| Crystal | Symmetry | Method | Result |
|---|---|---|---|
| AgAu₄ | #87 | DFT (r2SCAN) | crystal density 17.02 g/cm^3; energy relative to competing phases 3 meV atom⁻¹; cohesive energy per atom 3.36 eV per atom; density of states at the Fermi level 0.26 per eV per atom |
| ThMgGa | P-62m | DFT (r2SCAN) | crystal density 7.48 g/cm^3; energy relative to competing phases 48 meV atom⁻¹; cohesive energy per atom 3.89 eV per atom; density of states at the Fermi level 0.78 per eV per atom |
| Nb₂CS MAX phase | - | DFT (r2SCAN) | cell volume per atom 13.3 Å3/atom |
| AcInSb₂ | #63 | DFT (r2SCAN) | formation energy -0.82 eV per atom |
| ordered Ba₀.₅Sr₀.₅Mg₂N₂ | #164 | hybrid DFT (HSE06) | calculated electronic band gap 1.96 eV |
| Lu₂Zn₃P₄ | #194 | DFT (r2SCAN) | cell volume per atom 19.3 Å3/atom |
| TaH | #129 | DFT (r2SCAN) | cell volume per atom 10.2 Å3/atom |
| Cs2NaAuS2 | C2/m | DFT (r2SCAN) | cell volume per atom 33.9 Å3/atom |
| ZnCo2O4 | P2/m | r2SCAN+U | crystal density 6.18 g/cm^3; energy relative to competing phases 178 meV atom⁻¹ |
| CrB-type ThPt | - | phonons alone in r2SCAN, at 300 K | mean free path of conduction electrons at 300 K with the r2SCAN meta-GGA 9.3 nm |
| Na₅As₂H | #99 | DFT (r2SCAN) | r2SCAN high-frequency relative permittivity 6.12 |
| SrNiO2 | Fd-3m | r2SCAN+U | m*_DOS,e 0.35 mₑ; smallest splitting between the lowest and next conduction bands near the conduction band minimum 0.69 eV; effective electron mass m_n* in the direction of lowest mass 0.56 mₑ; electron effective mass in the heaviest direction 0.56 mₑ; vertical energy gap from the conduction band edge to the next band up 1.10 eV; DOS effective mass m_d* for holes 3.21 mₑ |